When VSe [Pnma] is calculated with HSE12, the calculated energy band gap is 0.0 eV.
We ran DFT (PBEsol) on InAl$_2$BN$_4$ [P$\bar{4}$2m] (pressure: 5 GPa) and found that its calculated energy band gap is 2.1 eV.
We ran GLLB-SC on MgZnSi2As4 [I-4] and found that its calculated energy band gap is 2.0 eV.
When Ba$_2$Sr$_2$AsBiO [Imm2] is calculated with WC, the calculated energy band gap is 0.7 eV.
We ran DFT-LDA on RbCsS [F-43m] and found that its calculated energy band gap is 1.9 eV.
When AlHf$_2$Ti [P4/mmm] (in the HgHf$_2$Ti lattice) is calculated with HSE06 hybrid DFT, the calculated energy band gap is 0.0 eV.
We ran HSE06 hybrid DFT on Mg$_2$Zn$_2$S$_3$Te [R3m] (under biaxial strain of +1.5% in the (0001) plane, other dimensions fixed) and found that its calculated energy band gap is 1.3 eV.
When YHOSe [P2$_1$/m] is calculated with BLYP, the calculated energy band gap is 2.2 eV.
When chromium monoboride [Cmcm] is calculated with SCAN+rVV10, the calculated energy band gap is 0.0 eV. When it is measured, the band gap is 0 eV (orthorhombic, Bf type, metallic, no gap).
We ran TASK on CdI2-type tin diselenide (pressure: 2 GPa) and found that its calculated energy band gap is 1.1 eV. Experimentally, SnSe2 (CdI2 type (C6), P-3m1) at ambient pressure has a band gap of 1.0 eV (indirect).
We ran HSE06 hybrid DFT on SrGeAs$_2$O$_8$ [C2/m] (in the BaGeAs$_2$O$_8$ lattice) and found that its calculated energy band gap is 4.8 eV.
When Co$_2$SbAsSe$_2$ [P2$_1$] is calculated with HSE06 hybrid DFT, the calculated energy band gap is 1.3 eV.
We ran HSE06 hybrid DFT on AgInSn [Pmc21] and found that its calculated energy band gap is 0.0 eV.
When HfSSe [P3m1] (under biaxial strain of -1.5% in the (0001) plane) is calculated with HSE06+D3(BJ), the calculated energy band gap is 1.2 eV.
When HfAlC$_2$ [P4/mmm] is calculated with r2SCAN meta-GGA, the calculated energy band gap is 0.0 eV.
We ran HSEsol+SOC on Y$_5$Mg [P$\bar{6}$m2] and found that its calculated energy band gap is 0.0 eV.